## Lu-doped wurtzite AlN with Lu on 33.3% of cation sites, biaxially strained (+3%) (0001) film, single Al₃₂Lu₁₆N₄₈ SQS, coherent polarization reversal through the layered hexagonal phase
DFT-LDA results
remark: the same calculation in r2SCAN+rVV10 missed its lab check; real films switch at far lower fields
Ec,int from the path's maximum slope, forward direction: 14.0 MV/cm
intrinsic Ec from the steepest slope of the path (backward): 13.9 MV/cm

## pristine Cu(111), inhibitor layer of methanesulfonic acid (bound by MeSO3H → CH3SO3* + ½ H2), A = 1.48 nm² per cell
optB88-vdW//r2SCAN+rVV10 results
remark: r2SCAN+rVV10 missed its lab check on layers' densities and losses
reaction energy per molecule for raising the grafting density from 0 to 0.7 nm⁻²: -1.07 eV
reaction energy per molecule for raising the grafting density from 0.7 to 1.3 nm⁻²: -1.03 eV
reaction energy per molecule for raising the grafting density from 1.3 to 2 nm⁻²: -1.02 eV
reaction energy per molecule for raising the grafting density from 2 to 2.7 nm⁻²: -1.07 eV
reaction energy per molecule for raising the grafting density from 2.7 to 3.4 nm⁻²: -1.20 eV
reaction energy per molecule for raising the grafting density from 3.4 to 4 nm⁻²: -1.29 eV

## methylated amorphous SiO₂ as a model for SiOCH, with 2.8 Si–CH₃ nm⁻² and 1.4 OH nm⁻², reaction O-H* + MoOF4 → O-MoOF3* + HF, A = 1.45 nm² per cell
r2SCAN+rVV10 results
remark: one patch of a glass that a learned potential made; the slab may have a lower form
partial charge of the reacting O atom at the transition state from Bader analysis: -1.43 e
partial charge of the reacting H atom at the transition state from Bader analysis: 0.68 e
partial charge of the reacting Mo atom at the transition state from Bader analysis: 3.01 e
partial charge of the reacting F atom at the transition state from Bader analysis: -0.72 e

## O vacancy in the vicinity of the a-InGaZnO₄/a-Al₂O₃ interface, mixed Ga/Zn coordination (2 Ga, 2 Zn), 5.1 Å inside a-InGaZnO₄ from interface 1
HISS results
remark: one site in one model; includes a wider rearrangement of the stack; not converged with the cell's size; a lower structure may be missing; the same calculation in HSE06 missed its lab check
effective correlation energy U for defect charge q = +1: -1.89 eV

## pristine (100) surface of TiN, reaction Ru(EtCp)(dmpd) → Ru(EtCp)* + dmpd* (Ru(EtCp)(dmpd) = (2,4-dimethylpentadienyl)(ethylcyclopentadienyl)ruthenium) at a full inhibitor layer of ethanol (bound by EtOH → C2H5O* + ½ H2; 6.7 per nm²), 1.78 nm² surface unit cell, gas-phase pressure of 10 Pa
transition-state theory on r2SCAN+rVV10 results
remark: not checked against measurements; a surface atom is drawn up, over an unknown barrier; from a constrained structure, not a true saddle; the final products' energy is unknown; with estimated vibrations
common logarithm of the net per-site reaction rate in s⁻¹ at 150 °C, competition from other reactions ignored: -80.7
common logarithm of the net per-site reaction rate in s⁻¹ at 250 °C, competition from other reactions ignored: -65.6
common logarithm of the net per-site reaction rate in s⁻¹ at 350 °C, competition from other reactions ignored: -55.3

## Pd₃S in Cmcm, r2SCAN-relaxed structure, b < c < a
PBEsol + Boltzmann transport with a constant mean free path results
remark: the same calculation in r2SCAN missed its lab check; the mean Hall coefficient's sign depends on the scattering that is assumed; so anisotropic that a polycrystal's value can lie far from the mean
ordinary RH at 295 K (H ∥ a, low-field limit, negative if electron-like): -2.48 ×10⁻¹⁰ m³/C
ordinary low-field Hall coefficient RH for B ∥ b at 295 K (negative for electrons): 7.87 ×10⁻¹⁰ m³/C
normal Hall coefficient at 295 K in a weak magnetic field parallel to c (negative for n-type conduction): 4.02 ×10⁻¹⁰ m³/C
directionally averaged low-field Hall coefficient R0 at T = 295 K: 3.14 ×10⁻¹⁰ m³/C

## Ruddlesden-Popper Ba2TiO4, (001) film at 0% biaxial strain, space group Fmm2, the ideal Ruddlesden-Popper cell's axes a ≤ b, single domain at 0 K and fixed strain
r2SCAN+rVV10 with PBEsol's Born charges and ε∞ results
remark: this method missed its lab check; functionals disagree on whether it's polar; the cell is polar, so this may be a frozen ferroelectric's response
out-of-plane dielectric constant between fields of ±1 MV/cm: 19.8
through-thickness polarization induced by a 1 MV/cm field: 1.67 μC/cm2
stored energy density at an out-of-plane field of 1 MV/cm: 0.84 J/cm³

## AlH2(EtCp) adsorbed on Al/Co-terminated CoAl(110)
rev-vdW-DF2 results
remark: some starts fell apart, so it may be short-lived
shortest Al–Co bond length between adsorbate and surface: 2.40 angstrom
shortest aluminum-aluminum bond from adsorbate to surface: 2.56 angstrom
shortest C–Co bond length between adsorbate and surface: 2.06 angstrom
shortest C–Al bond length between adsorbate and surface: 2.24 angstrom
shortest H–Co bond length between adsorbate and surface: 1.54 angstrom
longest carbon-carbon bond length in the adsorbate: 1.53 angstrom

## In-Ga-Zn oxide (amorphous, 3:1:2 metal atomic ratio), O atom (bonded to 4 In at 2.16 to 2.21 Å), no defects, quench #2
HSE06 on r2SCAN geometries results
remark: such values missed their lab check; a learned potential made the glass
¹⁷O quadrupolar coupling constant C_Q: 2.30 MHz

## Ru(0001) with a terrace F coverage of 1.0 nm⁻², etch step *Ru + *F → RuF(g) (the Ru is an adatom, and takes F from the terrace), surface area of 1.01 nm² per cell
r2SCAN+rVV10 results
remark: the saddle may be that of another motion
ΔZPE‡: 0.00 eV

## gas-phase reaction SiCl2I2 → SiCl2I + I
rev-vdW-DF2//PBE0-D3(BJ) results
ΔHr(T = 298 K): 270.0 kJ mol⁻¹

## PtAl2 in Fm-3m, fluorite-type structure, in tension along [111], other stresses relaxed
RPBE results
remark: past the first instability in r2SCAN
true axial stress σt under 32.5% tensile strain: 15.3 GPa
true axial stress σt under 35% tensile strain: 15.0 GPa
true axial stress σt under 37.5% tensile strain: 13.9 GPa

## Si-Si bond cleavage in Si(OH)₃-SiH₃ (a cluster model of silicon) by F⁻ in aqueous solution, associative attack at 1 molar etchant, with 2 more water molecules included explicitly
ωB97M-V/SMD//B3LYP-D4 results
remark: this method missed its lab check
E_elec(PC) rel. to isolated reactants: -148.0 kJ mol⁻¹

## aqueous Si-N bond scission in Si(NH₂)₃-NHSiH₃ (a cluster representing silicon nitride) by HF in the presence of H₃O⁺, extra explicit H2O: 3, etchant: 1 mol/L, preassociated, mechanism: associative
r2SCAN-D4/SMD//B3LYP-D4 results
remark: this method missed its lab check
ΔG of the reactant complex vs. separated reactants (25 °C): -39.8 kJ mol⁻¹
ΔG‡(TS1) vs. separated reactants (Si–F formation, 25 °C): -25.5 kJ mol⁻¹
ΔG of the first intermediate (adduct) vs. separated reactants at 25 °C: -111.1 kJ mol⁻¹
Gibbs energy at 25 °C of the second transition state, where the silicon–oxygen bond forms, referenced to infinitely separated reactants: -78.7 kJ mol⁻¹
ΔG(IM2) relative to isolated reactants (adduct, T = 25 °C): -90.9 kJ mol⁻¹
G(TS3, 2 H transfers) − ΣG(isolated reactants) at 25 °C: -92.1 kJ mol⁻¹

## O–Co pair (neutral atoms, isolated), b = 0 trajectory on the lowest electronic state found, as a function of relative translational energy
scalar-relativistic MP2 results
remark: not checked against measurements
r_min(E = 1000 eV): 0.3794 angstrom
r_min(E = 3000 eV): 0.2362 angstrom

## InGaZnO₄ (amorphous, quench rate = 270 K/ps), In atom (bonded to 6 O; 3.54 Å from the defect) at interstitial H (charge -1; as H on metal; nearest metals Ga at 1.7 Å, Zn at 1.8 Å, Zn at 2.6 Å, In at 3.0 Å and Ga at 3.1 Å)
LAK on r2SCAN geometries results
remark: such values missed their lab check, which had only other elements; a learned potential made the glass; usually not the lowest form at this charge
¹¹⁵In quadrupole coupling C_Q (eQV_zz/h): -228 MHz